LiVF$_{4}$ in Cmmm / WC / formation energy: -3.01 eV per atom